{"compound": "gaseous (bis(trimethylsilyl)amido)diethylindium (InEt2(hmds))", "system": "In atom (bonded to N and 2 C), in the isolated-molecule limit", "method": "HSE06 ΔSCF on r2SCAN+rVV10 geometries", "remark": "its lab check passed, but lacked some of these elements", "binding-energy shift ΔEB of the In 3d5/2 peak from In with 3 C neighbours in trimethylindium vapour [eV]": -0.22}
{"compound": "bare a-InGaZnO₄", "system": "surface In atom (bonded to 4 O, and to Cl of the adsorbate; 1.2 Å below the adsorbate-free surface's top heavy atom) beside intact adsorbed HfCl4, adsorbate coverage of 0.86 per nm²", "method": "PBEsol ΔSCF on r2SCAN+rVV10 geometries", "remark": "its lab check passed, but had no case like this; one small patch, and a learned potential made the glass", "In 3d5/2 core-level shift with respect to the substrate line [eV]": 0.30}
{"compound": "Ru(0001), with a quarter layer of O in hcp hollows (2×2)", "system": "In atom (bonded to 3 Ru of the surface) of reacted InCl3 (split into In (on Ru) and 3 × Cl (on Ru)), coverage 0.99 per nm²", "method": "r2SCAN ΔSCF on r2SCAN+rVV10 geometries", "remark": "not checked against measurements; other products may be lower", "In 3d5/2 CLS relative to In coordinated to 3 Cl in an isolated InCl₃ molecule, with the pre-adsorption surface work function added [eV]": -4.14, "In 3d5/2 binding-energy shift excluding final-state relaxation, with the pre-adsorption surface work function added (reference: In bonded to 3 Cl in gas-phase InCl₃) [eV]": -1.39, "core-hole screening part of ΔEB(In 3d5/2) relative to In coordinated by 3 Cl in InCl₃(g), with the adsorbate-free work function Φ added [eV]": -2.75}
{"compound": "amorphous Al₂O₃ with 7.2 F atoms/nm²", "system": "In atom (in C2H6In; bonded to 2 C, and to 2 F of the surface) of reacted InMe3 (split into C2H6In (on F) and CH3 (on Al)), adsorbate coverage of 0.90 per nm²", "method": "PBEsol ΔSCF on r2SCAN+rVV10 geometries", "remark": "not checked against measurements; one small patch, and a learned potential made the glass; the surface is metastable, as it has a lower form; other products may be lower", "binding-energy shift ΔEB of the In 3d5/2 peak from In with 3 C neighbours in trimethylindium vapour [eV]": 1.78}
{"compound": "(0001)-oriented wurtzite-phase ZnO, surface-hydroxylated to 5.6 bridging OH groups/nm²", "system": "In atom (in CH4InO; bonded to O and C, and to 2 O of the surface) of the adsorbed product of the step O-InMe2* + H2O → O-InMe(OH)* + CH4 (earlier: InMe3 binds at O-H and loses Me as CH4), adsorbate coverage of 0.92 per nm²", "method": "HSE06 ΔSCF on r2SCAN+rVV10 geometries", "remark": "not checked against measurements; the slab has an unscreened polarization field; the product may have lower forms", "binding-energy shift ΔEB of the In 3d5/2 peak from In with 3 C neighbours in trimethylindium vapour [eV]": -2.61}
{"compound": "gaseous tris(N,N'-diisopropylformamidinato)indium (In(iPr-fmd)3)", "system": "In atom (bonded to 6 N), in the isolated-molecule limit", "method": "PBEsol ΔSCF on r2SCAN+rVV10 geometries", "remark": "its lab check passed, but lacked some of these elements", "binding-energy shift ΔEB of the In 3d5/2 peak from In with 3 C neighbours in trimethylindium vapour [eV]": -1.38}
{"compound": "amorphous SiO2 with 4.1 Si-CH3 per nm²", "system": "In atom (in C2H6In; bonded to 2 C, and to O of the surface) of reacted InMe3 (split into C2H6In (on O) and CH3 (on Si)), coverage 0.69 per nm²", "method": "PBEsol ΔSCF on r2SCAN+rVV10 geometries", "remark": "not checked against measurements; one small patch, and a learned potential made the glass; other products may be lower", "binding-energy shift ΔEB of the In 3d5/2 peak from In with 3 C neighbours in trimethylindium vapour [eV]": -0.03}
{"compound": "bixbyite-type In₂O₃(111) fluorinated to 10.1 F atoms/nm²", "system": "surface In atom (bonded to 4 F and 2 O; 1.3 Å below the surface's top heavy atom)", "method": "PBEsol ΔSCF on r2SCAN+rVV10 geometries", "remark": "its lab check passed, but had no case like this; one of several forms of this termination", "In 3d5/2 core-level shift with respect to the substrate line [eV]": 1.02}
{"compound": "clean Si(100)-p(2×2) with buckled dimers", "system": "In atom (bonded to 3 C, and to Si of the surface) of intact adsorbed InMe3, adsorbate coverage of 0.85 per nm²", "method": "HSE06 ΔSCF on r2SCAN+rVV10 geometries", "remark": "not checked against measurements; at best metastable, as a reacted form is lower", "binding-energy shift ΔEB of the In 3d5/2 peak from In with 3 C neighbours in trimethylindium vapour [eV]": -2.83}
{"compound": "gaseous triethylindium (InEt3)", "system": "In atom (bonded to 3 C), in the isolated-molecule limit", "method": "RPBE ΔSCF on r2SCAN+rVV10 geometries", "remark": "its lab check passed, but lacked some of these elements", "binding-energy shift ΔEB of the In 3d5/2 peak from In with 3 C neighbours in trimethylindium vapour [eV]": -0.37}
{"compound": "bare InP(110)", "system": "surface In atom (bonded to 3 P, and to Cl of the adsorbate; 0.3 Å below the adsorbate-free surface's top heavy atom) beside the adsorbed product of the step MoO2Cl2 → MoO2Cl* + Cl*, coverage 0.68 per nm²", "method": "r2SCAN ΔSCF on r2SCAN+rVV10 geometries", "remark": "its lab check passed, but had no case like this; the product may have lower forms", "In 3d5/2 core-level shift with respect to the substrate line [eV]": 0.17, "initial-state contribution to the In 3d5/2 core-level shift relative to the substrate peak [eV]": -0.11, "core-hole screening contribution to the In 3d5/2 BE shift relative to the substrate signal [eV]": 0.28}
{"compound": "bare C54-phase TiSi₂(001)", "system": "In atom (bonded to 3 C, and to 2 Si of the surface) of intact adsorbed InMe3, adsorbate coverage of 0.64 per nm²", "method": "r2SCAN ΔSCF on r2SCAN+rVV10 geometries", "remark": "not checked against measurements; the thin slab distorts; the surface is metastable, as it has a lower form; at best metastable, as a reacted form is lower", "core-level In 3d5/2 binding-energy shift (relative to In bonded to 3 C in gaseous InMe3, after adding the adsorbate-free surface's work function) [eV]": -2.91, "initial-state part of the In 3d5/2 shift (relative to In bonded to 3 C in gaseous InMe3, after adding the adsorbate-free surface's work function) [eV]": -0.18, "final-state (screening) part of the In 3d5/2 shift (relative to In bonded to 3 C in gaseous InMe3, after adding the adsorbate-free surface's work function) [eV]": -2.73}